Simulation summary

According to r2SCAN, substitutional Au on the Mn site (AuMn) in H2MnO7P2 (#15) (1-in-4 replacement) has a total magnetic moment per cell of 14 μB and a highest spin moment of any atom of 4.269 μB.

According to PBEsol, Al substituting for S in Y2CuS2Te2O14 (P-1) (1 in 6) has a total magnetic moment per cell of 0.000 μB and a highest spin moment of any atom of 0.000 μB.

At the r2SCAN+rVV10 level, Mo substituting for Cd in Cu2CdGeTe4 (I-42m) (1 in 5) (remark: doubtful: the moment doesn't fit the electron count, so bands are partly filled on this k-mesh) shows a total magnetic moment per cell of 1.5 μB and a highest spin moment of any atom of 1.108 μB.

According to r2SCAN+rVV10, Al substituting for Ni in Sr3NiIrO6 (R-3c) (1 in 4) has a total magnetic moment per cell of 9 μB and a highest spin moment of any atom of 1.656 μB.